Relaxed structures from a DFT study of interstitial Ta in Bi3SbTe6 (R-3m)

They can include metastable forms and reference structures, such as a clean host or a free molecule. Learned potentials proposed many of the starting structures, and made any amorphous part.

A periodic cell (Bi18Sb6TaTe36, charge +2, atomic moments summing to 2 μB), relaxed in r2SCAN+rVV10:
61
Lattice="-4.3691 -2.5225 -10.4233 8.7383 5.045 -10.4233 0 -15.1351 0" pbc="T T T"
Sb 4.334 -7.551 -18.783
Bi 4.428 -0.037 -18.816
Te 4.352 -10.009 -17.076
Te 2.223 -6.311 -17.099
Te 4.376 -2.522 -17.049
Te 2.273 1.313 -17.044
Te 2.253 -8.81 -14.188
Te 6.519 -8.769 -14.203
Te -0.006 -5.094 -14.229
Te 4.339 -5.094 -14.196
Te 6.601 -1.21 -14.188
Te 4.439 2.562 -14.243
Te 0.022 -12.787 -14.137
Te 2.042 -1.153 -14.135
Bi -2.25 -11.363 -12.477
Bi 6.62 -11.311 -12.494
Bi 0.016 -7.616 -12.47
Sb 4.376 -7.535 -12.477
Bi -2.157 -3.857 -12.463
Bi 2.143 -3.835 -12.477
Bi 6.52 -3.746 -12.47
Bi 2.305 -11.322 -12.449
Bi 4.453 0.09 -12.449
Sb 0.011 -15.126 -12.235
Te -2.18 -6.309 -10.451
Te 2.193 -6.302 -10.455
Te -2.216 -13.867 -10.366
Te 0.012 -10.129 -10.431
Te 4.38 -10.095 -10.446
Te 6.554 -6.302 -10.45
Te -0.01 -2.552 -10.365
Te -4.348 -2.509 -10.428
Te 4.342 -2.492 -10.43
Te 2.194 1.266 -10.359
Te 6.554 1.273 -10.446
Sb 4.327 2.498 -8.477
Bi -0.087 -12.69 -8.397
Bi -2.181 -8.862 -8.381
Bi 2.214 -8.781 -8.415
Bi 6.549 -8.759 -8.391
Sb -0.005 -5.086 -8.361
Bi 4.344 -5.027 -8.383
Bi 2.075 -1.3 -8.396
Bi 6.611 -1.259 -8.417
Bi -2.204 -1.273 -8.342
Te -2.267 -11.38 -6.661
Te 0.015 -7.535 -6.674
Te -2.123 -3.839 -6.653
Te 2.119 -3.845 -6.665
Te 2.123 -11.321 -6.636
Te 4.371 -7.563 -6.625
Te 4.364 -0.068 -6.638
Te -0.02 -0.013 -6.572
Ta 4.389 2.534 -5.491
Te -0.045 -10.068 -3.808
Te 2.123 -6.309 -3.77
Te 0.03 -2.58 -3.781
Te 2.333 1.346 -3.731
Sb 0.028 -5.054 -2.054
Bi -0.05 -12.551 -2.042
Te 0.01 -7.564 -0.031

A periodic cell (Bi18Sb6TaTe36, charge +4, atomic moments summing to 0.7 μB), relaxed in r2SCAN+rVV10:
61
Lattice="-4.3691 -2.5225 -10.4233 8.7383 5.045 -10.4233 0 -15.1351 0" pbc="T T T"
Bi 4.505 -0.075 -18.867
Sb 4.339 -7.53 -18.762
Te 4.349 -10.002 -17.072
Te 2.241 -6.309 -17.096
Te 4.386 -2.528 -17.063
Te 2.305 1.331 -16.992
Te 4.435 -12.573 -14.255
Te 0.009 -12.826 -14.16
Te 2.249 -8.828 -14.196
Te 6.518 -8.79 -14.193
Te 0.006 -5.103 -14.214
Te 4.341 -5.127 -14.158
Te 6.588 -1.209 -14.193
Te 2.003 -1.148 -14.161
Bi -2.246 -11.363 -12.467
Bi 2.284 -11.345 -12.483
Bi 6.63 -11.306 -12.482
Bi 0.046 -7.631 -12.463
Sb 4.377 -7.54 -12.496
Bi -2.147 -3.85 -12.472
Bi 2.141 -3.831 -12.465
Bi 6.521 -3.713 -12.46
Bi 4.424 0.084 -12.484
Sb -0.034 -0.02 -12.226
Te -4.345 -17.642 -10.431
Te -2.205 -13.868 -10.375
Te 4.361 -10.151 -10.38
Te 0.012 -10.132 -10.418
Te -2.176 -6.305 -10.434
Te 2.18 -6.305 -10.435
Te 6.558 -6.303 -10.435
Te -0.006 -2.544 -10.372
Te 4.34 -2.493 -10.417
Te 2.135 1.234 -10.392
Te 6.499 1.286 -10.383
Sb 4.267 2.462 -8.637
Bi -0.104 -12.701 -8.38
Bi -2.154 -8.866 -8.372
Bi 2.221 -8.755 -8.425
Bi 6.555 -8.672 -8.441
Bi 4.351 -5 -8.371
Bi 2.059 -1.306 -8.381
Bi 6.637 -1.264 -8.429
Sb 0.019 -5.09 -8.334
Bi -2.212 -1.276 -8.321
Te 0.022 -7.521 -6.668
Te -2.118 -3.843 -6.651
Te -2.255 -11.379 -6.641
Te 2.136 -11.328 -6.564
Te 4.37 -7.551 -6.637
Te 2.125 -3.827 -6.641
Te 4.367 -0.053 -6.563
Te -0.031 -0.02 -6.559
Ta 4.48 2.587 -5.704
Te -0.047 -10.055 -3.788
Te 0.014 -2.57 -3.773
Te 2.338 1.345 -3.758
Te 2.099 -6.287 -3.738
Sb 0.028 -5.048 -2.073
Bi -0.037 -12.55 -2.05
Te 0 -7.573 -0.013

A periodic cell (Bi18Sb6TaTe36, charge +5), relaxed in r2SCAN+rVV10:
61
Lattice="-4.3691 -2.5225 -10.4233 8.7383 5.045 -10.4233 0 -15.1351 0" pbc="T T T"
Sb 4.578 -7.666 -18.962
Bi 4.314 0.062 -18.72
Te 2.104 -13.825 -17.074
Te 4.424 -10.016 -17.14
Te 2.232 -6.327 -17.085
Te 4.322 -2.515 -17.021
Te 4.346 -12.571 -14.263
Te 0.016 -12.708 -14.17
Te 6.498 -8.76 -14.225
Te 2.085 -8.712 -14.161
Te 0.005 -5.174 -14.174
Te 4.407 -5.084 -14.239
Te 2.144 -1.256 -14.218
Te 6.639 -1.192 -14.213
Bi 4.377 0.089 -12.556
Bi -2.169 -11.413 -12.501
Bi 6.509 -11.261 -12.499
Sb 4.474 -7.46 -12.479
Bi 2.295 -3.773 -12.478
Bi 6.654 -3.738 -12.526
Sb 0.067 -0.08 -12.503
Bi 2.16 -11.398 -12.44
Bi -2.259 -3.764 -12.397
Bi -0.091 -7.629 -12.24
Te 6.575 -6.334 -10.524
Te 4.374 -2.51 -10.479
Te 6.573 1.288 -10.455
Te -2.165 -13.867 -10.417
Te 4.357 -10.062 -10.422
Te 8.735 -10.072 -10.428
Te 2.142 -6.324 -10.432
Te 0.029 -2.548 -10.434
Te 2.194 1.265 -10.431
Te -0.001 -10.134 -10.347
Te -2.215 -6.277 -10.317
Bi 4.309 -5.097 -8.803
Sb -0.154 -5.157 -8.46
Bi 6.57 -1.082 -8.476
Sb 4.354 -12.515 -8.4
Bi 2.062 -8.854 -8.407
Bi 6.613 -8.786 -8.395
Bi -2.111 -1.317 -8.37
Bi 2.253 -1.188 -8.409
Bi 0.057 -12.699 -8.302
Bi -2.254 -8.862 -8.318
Te -2.247 -11.44 -6.685
Te 2.235 -3.863 -6.657
Te 4.402 0.109 -6.712
Te 2.258 -11.357 -6.649
Te -0.052 -7.525 -6.641
Te 4.351 -7.505 -6.584
Te -2.119 -3.83 -6.648
Te 0.056 -0.052 -6.593
Ta 4.52 -4.91 -5.489
Te 0.04 -10.057 -3.871
Te 2.219 -6.227 -3.767
Te 2.269 1.235 -3.784
Te -0.017 -2.562 -3.742
Bi 0.073 -12.614 -2.156
Sb -0.084 -4.973 -2.047
Te 0.013 -7.573 -0.029

A periodic cell (Bi18Sb6TaTe36, atomic moments summing to 0.6 μB), relaxed in r2SCAN+rVV10 with forces of up to 0.15 eV/Å left:
61
Lattice="-4.3691 -2.5225 -10.4233 8.7383 5.045 -10.4233 0 -15.1351 0" pbc="T T T"
Te 4.374 -5.015 -20.777
Sb 4.335 -7.563 -18.834
Bi 4.437 -0.014 -18.799
Te 4.356 -10.027 -17.086
Te 2.211 -6.312 -17.083
Te 2.195 1.257 -17.14
Te 4.38 -2.499 -17.021
Te 0.088 -12.67 -14.333
Te 4.407 -12.577 -14.27
Te 0.026 -4.986 -14.268
Te 6.552 -8.76 -14.201
Te 2.286 -8.745 -14.195
Te 4.405 -5.036 -14.205
Te 6.596 -1.193 -14.158
Te 2.105 -1.147 -14.186
Bi -2.127 -11.282 -12.556
Bi 2.246 -11.284 -12.476
Bi 6.586 -11.321 -12.51
Bi 0.074 -7.505 -12.471
Sb 4.413 -7.515 -12.469
Bi -2.142 -3.796 -12.484
Bi 2.205 -3.729 -12.509
Bi 6.566 -3.729 -12.459
Bi 4.354 0.081 -12.482
Sb -0.018 -0.02 -12.409
Te 4.389 -10.042 -10.513
Te 2.215 -6.27 -10.512
Te -4.359 -17.624 -10.427
Te -2.18 -13.839 -10.359
Te 2.173 -13.787 -10.439
Te 0.034 -10.04 -10.437
Te -2.135 -6.315 -10.439
Te 6.561 -6.275 -10.43
Te 0.015 -2.498 -10.419
Te 4.382 -2.492 -10.422
Te 6.559 1.3 -10.418
Sb 0.057 -4.938 -8.459
Sb 4.46 2.556 -8.456
Bi -2.178 -16.363 -8.368
Bi -0.058 -12.592 -8.408
Bi -2.217 -8.846 -8.404
Bi 2.16 -8.813 -8.429
Bi 6.561 -8.821 -8.408
Bi 4.361 -5.002 -8.399
Bi 2.187 -1.156 -8.381
Bi 6.564 -1.231 -8.363
Te -2.274 -11.375 -6.69
Te -2.06 -3.824 -6.67
Te 2.162 -3.727 -6.717
Te 4.365 0.167 -6.668
Te 0.004 -15.099 -6.607
Te 2.218 -11.298 -6.59
Te 0.04 -7.519 -6.586
Te 4.405 -7.522 -6.512
Ta 2.213 -8.784 -5.106
Te -0.061 -10.093 -3.925
Te 2.16 -6.163 -3.907
Te 0.038 -2.606 -3.765
Te 2.245 -13.83 -3.739
Bi 0.033 -12.588 -2.037
Sb -0.05 -5.005 -1.98

A periodic cell (Bi18Sb6TaTe36, charge -2, atomic moments summing to 0.6 μB), relaxed in r2SCAN+rVV10 with forces of up to 0.15 eV/Å left:
61
Lattice="-4.3691 -2.5225 -10.4233 8.7383 5.045 -10.4233 0 -15.1351 0" pbc="T T T"
Te 4.348 -5.095 -20.792
Sb 4.398 -7.527 -18.828
Bi 4.26 -0.035 -18.797
Te 2.006 1.158 -17.087
Te 4.421 -10.145 -16.972
Te 2.269 -6.402 -17.042
Te 4.329 -2.546 -16.989
Ta 6.549 3.746 -15.384
Te 4.202 2.424 -14.527
Te 6.461 -8.72 -14.263
Te 0.027 -5.085 -14.251
Te 0.004 -12.66 -14.168
Te 4.39 -5.176 -14.187
Te 2.145 -1.258 -14.179
Te 2.21 -8.809 -14.144
Te 6.577 -1.25 -14.145
Bi 2.231 -11.4 -12.474
Bi -2.182 -11.349 -12.471
Bi 6.666 -11.272 -12.5
Bi -0.042 -7.56 -12.451
Bi -2.183 -3.805 -12.49
Bi 2.193 -3.796 -12.474
Bi 6.546 -3.829 -12.453
Bi 4.331 0.057 -12.489
Sb 4.262 -7.547 -12.362
Sb -0.008 -0.016 -12.414
Te -2.193 -13.872 -10.506
Te -0.004 -2.56 -10.504
Te -0.018 -10.138 -10.371
Te 6.595 -6.381 -10.405
Te -2.238 -6.264 -10.394
Te 2.132 -6.314 -10.366
Te -4.309 -2.502 -10.37
Te 4.329 -2.526 -10.387
Te 2.117 1.214 -10.422
Te 4.345 -10.102 -10.325
Te 6.523 1.249 -10.332
Bi -2.231 -1.307 -8.465
Bi 6.499 -8.895 -8.352
Sb 0.059 -5.078 -8.387
Bi 4.416 -5.068 -8.373
Sb 4.279 2.471 -8.407
Bi -0.063 -12.669 -8.328
Bi 2.169 -8.857 -8.347
Bi -2.192 -8.786 -8.345
Bi 2.096 -1.3 -8.342
Bi 6.516 -1.286 -8.348
Te 2.18 -3.87 -6.666
Te 2.163 -11.405 -6.629
Te -2.255 -11.336 -6.648
Te 4.351 -7.584 -6.57
Te -0.041 -7.459 -6.599
Te -2.212 -3.706 -6.572
Te 4.31 0 -6.643
Te 0 -0.008 -6.339
Te 0.066 -2.709 -3.914
Te -0.005 -10.062 -3.826
Te 2.089 -6.241 -3.76
Te 2.221 1.258 -3.777
Bi 0.019 -12.608 -2.045
Sb -0.038 -5.148 -1.95

A periodic cell (Bi18Sb6TaTe36, charge +5), relaxed in r2SCAN+rVV10:
61
Lattice="-4.3691 -2.5225 -10.4233 8.7383 5.045 -10.4233 0 -15.1351 0" pbc="T T T"
Sb 4.255 -7.584 -18.777
Bi 4.422 -0.046 -18.809
Te 2.126 -13.896 -17.179
Te 4.327 -10.042 -17.096
Te 2.16 -6.327 -17.086
Te 4.333 -2.5 -16.999
Te 4.321 -12.57 -14.294
Te 2.252 -8.764 -14.257
Te -0.032 -5.04 -14.314
Te 6.475 -8.778 -14.241
Te 4.367 -5.07 -14.237
Te 2.048 -1.185 -14.205
Te 6.543 -1.205 -14.189
Te -0.174 -12.549 -14.109
Bi 0.059 -7.524 -12.552
Bi 2.145 -3.722 -12.601
Bi 6.555 3.768 -12.569
Bi 2.285 -11.224 -12.463
Sb 4.419 -7.496 -12.523
Bi -2.182 -3.885 -12.512
Bi 4.299 0.099 -12.533
Bi 6.436 -3.702 -12.442
Sb -0.081 -0.134 -12.359
Bi -2.343 -11.298 -12.226
Te 2.127 -13.825 -10.453
Te 4.372 -10.068 -10.512
Te 8.711 -10.065 -10.455
Te -2.202 -6.311 -10.462
Te 6.513 -6.287 -10.477
Te 2.139 -6.243 -10.496
Te -0.026 -2.527 -10.453
Te 4.34 -2.497 -10.456
Te -2.255 -13.911 -10.386
Te -0.074 -10.076 -10.442
Te 8.651 -2.459 -10.358
Te 6.532 1.274 -10.438
Bi 2.071 -8.769 -8.781
Sb 4.5 2.51 -8.565
Bi -0.207 -12.682 -8.493
Bi 6.653 -8.881 -8.47
Bi 4.338 -4.898 -8.497
Bi -2.321 -8.893 -8.357
Sb 0.031 -5.007 -8.401
Bi 2.111 -1.156 -8.389
Bi -2.188 -1.307 -8.335
Bi 6.488 -1.194 -8.295
Te -2.331 -11.409 -6.662
Te 2.188 -11.338 -6.706
Te 0.058 -7.576 -6.664
Te -2.112 -3.836 -6.659
Te 2.118 -3.763 -6.727
Te 4.325 0.161 -6.705
Te -0.047 -15.099 -6.619
Te 4.297 -7.558 -6.6
Ta 2.345 -9.016 -5.426
Te 0.063 -9.999 -3.841
Te 2.113 -6.374 -3.763
Te -0.03 -2.613 -3.806
Te 2.225 1.282 -3.756
Bi -0.018 -12.685 -2.105
Sb -0.06 -5.06 -2.071

A periodic cell (Bi18Sb6TaTe36, charge -2, atomic moments summing to 0.7 μB), relaxed in r2SCAN+rVV10 with forces of up to 0.14 eV/Å left:
61
Lattice="-4.3691 -2.5225 -10.4233 8.7383 5.045 -10.4233 0 -15.1351 0" pbc="T T T"
Sb 4.43 -7.57 -18.837
Bi 4.314 -0.057 -18.811
Te 2.109 -13.876 -17.096
Te 4.318 -9.977 -17.048
Te 2.248 -6.451 -16.851
Te 4.443 -2.48 -16.841
Ta 2.15 -3.822 -15.783
Te -0.1 -5.076 -14.57
Te 4.346 -12.599 -14.265
Te 2.147 -1.301 -14.335
Te 0.003 -12.729 -14.199
Te 2.233 -8.858 -14.152
Te 6.444 -8.744 -14.205
Te 4.291 -4.993 -14.241
Te 6.639 -1.181 -14.191
Bi 2.156 -11.404 -12.455
Bi -2.174 -11.322 -12.473
Bi 0.032 -7.484 -12.502
Bi -2.146 -3.793 -12.523
Bi 6.582 -3.724 -12.466
Bi 4.385 -0.005 -12.508
Bi 6.551 3.763 -12.474
Sb -0.093 -15.136 -12.4
Sb 4.341 -7.648 -12.416
Bi 2.192 -3.767 -12.419
Te 4.276 -2.564 -10.476
Te 6.517 1.258 -10.505
Te -2.179 -13.879 -10.445
Te -0.015 -10.062 -10.431
Te 4.36 -10.061 -10.445
Te -2.202 -6.306 -10.431
Te 6.518 -6.231 -10.422
Te 2.187 1.184 -10.397
Te 2.174 -6.313 -10.326
Te -0.057 -2.531 -10.321
Bi -2.239 -16.403 -8.353
Bi 0.013 -12.639 -8.374
Sb 4.363 -12.493 -8.44
Bi -2.248 -8.826 -8.37
Bi 2.159 -8.827 -8.358
Bi 6.548 -8.787 -8.379
Sb -0.048 -5.071 -8.41
Bi 2.106 -1.302 -8.404
Bi 6.366 -1.32 -8.354
Bi 4.34 -5.054 -8.341
Te -2.236 -11.384 -6.657
Te -0.034 -7.553 -6.652
Te 2.082 -3.855 -6.657
Te -2.205 -3.829 -6.67
Te -0.052 -15.14 -6.586
Te 2.251 -11.435 -6.634
Te 4.363 -7.604 -6.583
Te 4.303 0.069 -6.612
Te 0.002 -10.072 -3.83
Te 2.166 -6.253 -3.76
Te 0.005 -2.541 -3.79
Te 2.187 -13.821 -3.737
Bi -0.064 -12.577 -2.048
Sb 0.022 -5.014 -2.003
Te -0.023 -7.548 -0.076
Te -0.003 -0.017 -0.014

A periodic cell (Bi18Sb6TaTe36, charge +5), relaxed in r2SCAN+rVV10 with forces of up to 0.17 eV/Å left:
61
Lattice="-4.3691 -2.5225 -10.4233 8.7383 5.045 -10.4233 0 -15.1351 0" pbc="T T T"
Bi 4.518 -0.076 -18.863
Sb 4.332 -7.527 -18.759
Te 4.347 -9.998 -17.069
Te 2.241 -6.314 -17.086
Te 4.386 -2.532 -17.059
Te 2.278 -13.816 -17.01
Te 4.432 2.56 -14.274
Te 0.01 -12.845 -14.168
Te 2.243 -8.833 -14.208
Te 6.521 -8.786 -14.201
Te 0.007 -5.099 -14.21
Te 4.342 -5.132 -14.161
Te 6.581 -1.211 -14.205
Te 1.988 -1.136 -14.167
Bi -2.248 -11.377 -12.455
Bi 2.283 -11.346 -12.51
Bi 0.049 -7.637 -12.462
Sb 4.373 -7.527 -12.527
Bi 2.13 -3.827 -12.454
Bi 6.517 -3.707 -12.46
Bi 4.422 0.083 -12.51
Bi 6.636 3.832 -12.506
Bi -2.151 -3.88 -12.445
Sb -0.038 -0.022 -12.211
Te -4.355 -17.648 -10.435
Te -2.208 -13.868 -10.37
Te 0.011 -10.131 -10.421
Te 4.357 -10.143 -10.383
Te -2.176 -6.317 -10.434
Te 2.18 -6.306 -10.431
Te 6.548 -6.293 -10.435
Te -0.007 -2.546 -10.369
Te 4.338 -2.494 -10.419
Te 6.503 1.277 -10.385
Te 2.201 1.272 -10.32
Sb 4.333 2.502 -8.77
Bi -0.113 -12.705 -8.376
Bi -2.152 -8.882 -8.362
Bi 2.209 -8.74 -8.419
Bi 6.56 -8.659 -8.438
Bi 4.34 -4.989 -8.361
Bi 2.049 -1.312 -8.376
Bi 6.645 -1.285 -8.421
Sb 0.014 -5.097 -8.332
Bi -2.224 -1.284 -8.308
Te 0.019 -7.518 -6.662
Te -2.253 -11.392 -6.636
Te 4.367 -7.548 -6.635
Te -2.118 -3.847 -6.645
Te 2.114 -3.821 -6.638
Te -0.041 -0.024 -6.561
Te 2.149 -11.343 -6.546
Te 4.358 -0.038 -6.545
Ta 4.454 2.571 -5.742
Te -0.044 -10.056 -3.784
Te 0.019 -2.571 -3.78
Te 2.099 -6.288 -3.739
Te 2.401 1.385 -3.675
Sb 0.041 -5.061 -2.104
Bi -0.067 -12.536 -2.023
Te 0 -7.572 -0.009

A periodic cell (Bi36Sb12TaTe72, charge +5), relaxed in r2SCAN+rVV10:
121
Lattice="-4.3691 -12.6126 10.4233 -13.1074 2.5225 10.4233 -13.1074 -2.5225 -10.4233" pbc="T T T"
Te -15.378 -3.811 -6.61
Te -13.09 -2.533 -3.877
Te -15.339 -6.3 -3.786
Te -17.484 -2.607 -3.806
Te -8.722 -2.563 -3.757
Bi -13.084 -5.059 -2.167
Sb -17.499 -5.103 -2.114
Sb -8.656 -4.969 -2.086
Bi -19.716 -1.273 -2.141
Bi -15.286 -1.29 -2.148
Bi -15.322 -8.865 -2.034
Bi -10.985 -1.251 -2.043
Bi -6.639 -1.229 -1.932
Te -19.72 -3.824 -0.05
Te -15.222 -3.826 -0.066
Te -19.664 -11.359 0.021
Te -15.285 -11.361 0.006
Te -21.845 -7.559 0.05
Te -17.477 -7.562 0.013
Te -13.096 -7.569 0.042
Te -10.922 -3.804 0.031
Te -21.846 -0.022 -0.022
Te -13.136 -0.028 -0.023
Te -8.762 -0.024 -0.012
Te -4.378 -0.027 0.02
Te -24.032 -3.785 0.051
Te -6.619 -3.796 0.067
Bi -17.488 -2.57 1.559
Sb -21.993 -2.653 1.868
Sb -12.969 -2.695 1.88
Sb -17.479 -10.08 2
Bi -19.77 -6.366 1.965
Bi -15.202 -6.359 1.98
Bi -19.67 -13.851 2.074
Bi -15.233 -13.844 2.073
Bi -21.859 -10.13 2.056
Bi -13.109 -10.085 2.056
Bi -24.092 -6.364 2.083
Bi -10.855 -6.354 2.082
Sb -4.364 -2.5 2.117
Bi -6.563 -6.307 2.164
Bi -26.21 -2.517 2.166
Bi -8.734 -2.544 2.168
Te -17.472 -12.553 3.743
Te -19.62 -8.866 3.733
Te -15.362 -8.858 3.744
Te -21.886 -4.998 3.719
Te -13.091 -5.005 3.727
Te -19.61 -1.304 3.721
Te -15.308 -1.312 3.735
Te -21.862 -12.636 3.835
Te -13.081 -12.632 3.815
Te -24.123 -8.911 3.771
Te -10.869 -8.884 3.79
Te -6.629 -8.89 3.828
Te -4.383 -4.995 3.825
Te -23.948 -1.313 3.751
Te -11.038 -1.35 3.78
Te -6.51 -1.292 3.81
Te -26.228 -5.065 3.89
Te -8.752 -5.061 3.906
Te -17.464 -4.919 3.858
Ta -17.467 -2.353 4.947
Te -24.104 -11.315 6.625
Te -19.6 -11.318 6.615
Te -13.138 -7.572 6.62
Te -4.371 -7.569 6.616
Te -21.797 -7.534 6.571
Te -11.039 -3.77 6.641
Te -6.511 -3.78 6.649
Te -23.91 -3.726 6.607
Te -8.763 -0.006 6.552
Te -15.352 -11.335 6.659
Te -10.852 -11.345 6.705
Te -6.609 -11.338 6.711
Te -17.467 -7.667 6.691
Te -26.198 -7.619 6.69
Te -8.743 -7.643 6.703
Te -19.553 -3.703 6.695
Te -15.402 -3.724 6.702
Te -17.475 -0.164 6.722
Te -13.118 -0.051 6.681
Bi -21.866 -10.067 8.264
Bi -23.97 -6.266 8.3
Sb -13.221 -2.487 8.336
Bi -8.815 -2.549 8.265
Sb -17.493 -10.179 8.412
Sb -26.243 -10.093 8.401
Bi -13.121 -10.114 8.389
Sb -8.747 -10.113 8.432
Bi -4.381 -10.074 8.392
Bi -19.604 -6.381 8.418
Bi -11.004 -6.36 8.361
Bi -6.552 -6.354 8.394
Bi -10.89 1.294 8.377
Bi -15.323 -6.463 8.489
Bi -15.206 1.298 8.498
Bi -17.47 -2.539 8.775
Te -21.847 -12.579 10.364
Te -15.324 -8.868 10.412
Te -24.028 -8.801 10.429
Te -19.671 -8.83 10.422
Te -10.945 -8.838 10.435
Te -21.826 -5.053 10.441
Te -13.129 -5.045 10.443
Te -13.105 2.497 10.414
Te -17.492 -5.117 10.517
Te -15.252 -1.265 10.495
Bi -24.003 -11.179 12.372
Bi -19.732 -11.245 12.43
Sb -13.111 -7.584 12.448
Bi -10.914 -11.34 12.492
Sb -21.834 -7.486 12.453
Bi -15.361 -11.404 12.552
Bi -17.473 -7.61 12.588
Bi -15.262 -3.8 12.57
Te -13.149 -10.064 14.175
Te -21.866 -9.995 14.165
Te -15.242 -6.377 14.233
Te -17.538 -10.153 14.288
Te -15.237 -8.788 17.098

A periodic cell (Bi36Sb12TaTe72, charge -1), relaxed in r2SCAN+rVV10:
121
Lattice="-4.3691 -12.6126 10.4233 -13.1074 2.5225 10.4233 -13.1074 -2.5225 -10.4233" pbc="T T T"
Te -15.359 -3.808 -6.69
Te -11.068 -3.649 -6.51
Te -15.362 -6.224 -3.753
Te -8.736 -2.705 -3.82
Te -13.187 -2.469 -3.776
Te -17.504 -2.584 -3.724
Bi -15.283 -8.82 -2.064
Bi -13.167 -5.022 -2.078
Bi -6.494 -1.287 -2.065
Sb -17.542 -5.027 -1.964
Bi -19.688 -1.287 -2.029
Bi -15.337 -1.261 -2.004
Bi -11.008 -1.278 -2.041
Sb -8.746 -5.06 -1.941
Te -17.426 -15.099 0.044
Te -15.283 -11.303 -0.021
Te -17.444 -7.588 -0.037
Te -13.1 -7.555 0.012
Te -8.743 -7.565 0.028
Te -15.247 -3.835 -0.042
Te -10.934 -3.78 0.029
Te -6.54 -3.778 0.025
Te -13.098 -0.015 -0.03
Te -8.739 -0.019 -0.036
Te -4.387 -0.009 -0.036
Te -19.675 -3.792 0.055
Te -21.835 0.011 0.069
Te -17.505 -0.033 0.086
Bi -19.653 -13.843 2.038
Bi -15.262 -13.824 2.036
Bi -21.833 -10.101 2.021
Sb -17.474 -10.081 2.011
Bi -19.618 -6.306 2.04
Bi -10.916 -6.3 2.048
Bi -6.566 -6.295 2.032
Sb -21.945 -2.559 1.987
Sb -13.063 -2.525 2.037
Bi -8.727 -2.544 2.019
Sb -4.379 -2.523 2.035
Bi -13.105 -10.096 2.062
Bi -24.021 -6.314 2.092
Bi -15.302 -6.295 2.066
Bi -17.441 -2.555 2.061
Bi -26.225 -2.531 2.075
Te -17.5 -12.533 3.736
Te -24.103 -8.89 3.724
Te -19.614 -8.893 3.729
Te -15.22 -1.296 3.746
Te -10.984 -1.289 3.743
Te -6.503 -1.295 3.746
Te -21.867 -12.622 3.791
Te -15.369 -8.868 3.758
Te -10.87 -8.871 3.768
Te -6.601 -8.869 3.751
Te -26.219 -5.051 3.848
Te -13.127 -4.983 3.775
Te -8.744 -5.05 3.814
Te -4.37 -4.983 3.752
Te -13.111 -12.605 3.86
Te -21.787 -5.284 3.95
Te -17.508 -5.067 3.855
Te -19.439 -1.158 4.002
Ta -21.779 -2.514 4.62
Te -23.783 -3.659 6.533
Te -13.107 -7.565 6.581
Te -4.345 -7.555 6.592
Te -15.29 -3.769 6.602
Te -19.829 -3.692 6.608
Te -8.738 0.005 6.614
Te -17.36 0.067 6.639
Te -24.101 -11.351 6.707
Te -19.622 -11.333 6.694
Te -15.354 -11.333 6.66
Te -10.844 -11.326 6.659
Te -6.582 -11.305 6.683
Te -26.182 -7.666 6.675
Te -21.85 -7.691 6.656
Te -17.494 -7.641 6.672
Te -8.72 -7.621 6.661
Te -10.963 -3.742 6.667
Te -6.49 -3.735 6.673
Te -13.065 -0.037 6.685
Bi -15.281 -6.265 8.343
Bi -17.397 -2.489 8.336
Bi -21.863 -10.147 8.422
Sb -17.491 -10.094 8.391
Bi -13.122 -10.087 8.355
Sb -8.74 -10.089 8.389
Bi -4.354 -10.063 8.382
Bi -24.038 -6.394 8.357
Bi -19.711 -6.372 8.368
Bi -10.933 -6.313 8.361
Bi -6.534 -6.305 8.375
Bi -8.746 -2.524 8.38
Bi -15.252 1.28 8.423
Bi -10.912 1.254 8.395
Sb -26.229 -10.167 8.472
Sb -13.042 -2.486 8.45
Te -24.036 -8.776 10.401
Te -19.664 -8.815 10.391
Te -15.299 -8.835 10.399
Te -10.933 -8.832 10.402
Te -6.553 -8.829 10.405
Te -17.492 -5.036 10.395
Te -13.112 -5.044 10.403
Te -8.741 -5.05 10.406
Te -15.304 -1.28 10.389
Te -11.02 -1.321 10.361
Bi -15.283 -11.328 12.437
Bi -10.915 -11.344 12.443
Bi -17.459 -7.562 12.446
Sb -13.1 -7.557 12.396
Bi -24.035 -11.314 12.503
Bi -19.647 -11.346 12.485
Sb -21.83 -7.534 12.459
Bi -15.272 -3.776 12.469
Te -13.116 -10.027 14.147
Te -17.46 -10.079 14.217
Te -21.828 -10 14.169
Te -15.24 -6.343 14.164
Te -15.215 -8.798 17.11
